DFT results

## Fe$_{3}$Ge$_{4}$ in No. 12
DFT-r2SCAN results
log moment slope with log volume: 1.19
hydrostatic bulk modulus: 106 GPa

## MnNiRuSi in No. 216
DFT-r2SCAN results
log moment slope with log volume: 0.38
hydrostatic bulk modulus: 218 GPa

## TiV2PdN in P4/mmm
DFT-r2SCAN results
log moment slope with log volume: 1.80
hydrostatic bulk modulus: 198 GPa

## SrLaTi$_{2}$O$_{6}$ in No. 121
r2SCAN+U results
log moment slope with log volume: 0.48
hydrostatic bulk modulus: 190 GPa

## La$_{3}$YMg in No. 12
DFT-r2SCAN results
log moment slope with log volume: 1.94
hydrostatic bulk modulus: 28.8 GPa

## Pd2O2F3 in C2/c
DFT-r2SCAN results
log moment slope with log volume: 0.23
hydrostatic bulk modulus: 116 GPa

## NbFe9Al2 in P4/mmm
DFT-r2SCAN results
log moment slope with log volume: 0.89
hydrostatic bulk modulus: 165 GPa

## Co9Si4B2 in I-42m
DFT-r2SCAN results
log moment slope with log volume: 1.31
hydrostatic bulk modulus: 238 GPa

## LaFe2GeC in Cmcm
DFT-r2SCAN results
log moment slope with log volume: 1.06
hydrostatic bulk modulus: 107 GPa

## Pr$_{2}$Co$_{2}$I in No. 194
r2SCAN+rVV10 results
remark: 4f moments left out
log moment slope with log volume: 0.63
hydrostatic bulk modulus: 58.5 GPa

## Ba$_{8}$GaGe$_{2}$ in No. 12
DFT-r2SCAN results
log moment slope with log volume: 0.35
hydrostatic bulk modulus: 16.3 GPa

## NbFe$_{4}$Al$_{3}$ in No. 123
DFT-r2SCAN results
log moment slope with log volume: 1.80
hydrostatic bulk modulus: 135 GPa

## CoIr$_{4}$Ga$_{5}$ in No. 123
DFT-r2SCAN results
log moment slope with log volume: 1.89
hydrostatic bulk modulus: 229 GPa

## Sr$_{8}$PtP$_{2}$ in No. 12
DFT-r2SCAN results
log moment slope with log volume: 0.84
hydrostatic bulk modulus: 24.5 GPa

## NiPd$_{2}$Cu$_{2}$ in No. 12
DFT-r2SCAN results
log moment slope with log volume: 1.18
hydrostatic bulk modulus: 174 GPa

## Fe$_{4}$CoNi in No. 12
DFT-r2SCAN results
log moment slope with log volume: 0.40
hydrostatic bulk modulus: 190 GPa

## TiMnPd$_{2}$ in No. 139
DFT-r2SCAN results
log moment slope with log volume: 0.63
hydrostatic bulk modulus: 153 GPa

## Sc8Fe2Zn in Imm2
DFT-r2SCAN results
log moment slope with log volume: 1.30
hydrostatic bulk modulus: 64.6 GPa

## Cr$_{5}$MnSi$_{2}$ in No. 115
DFT-r2SCAN results
log moment slope with log volume: 6.33
hydrostatic bulk modulus: 132 GPa

## Ba$_{5}$Ag$_{2}$Zn in No. 140
DFT-r2SCAN results
log moment slope with log volume: 0.03
hydrostatic bulk modulus: 17.1 GPa

## Cr2GaC in R-3m
DFT-r2SCAN results
log moment slope with log volume: 1.19
hydrostatic bulk modulus: 144 GPa
experiment: Cr2GaC (MAX phase, P63/mmc): bulk modulus = 188 GPa

## Hf$_{4}$MnFe$_{3}$ in No. 123
DFT-r2SCAN results
log moment slope with log volume: 2.74
hydrostatic bulk modulus: 128 GPa

## Zr$_{6}$MnBi$_{2}$ in No. 189
DFT-r2SCAN results
log moment slope with log volume: 1.54
hydrostatic bulk modulus: 96.1 GPa

## La$_{2}$TiPt$_{4}$Ge$_{3}$ in No. 115
DFT-r2SCAN results
log moment slope with log volume: 14.8
hydrostatic bulk modulus: 134 GPa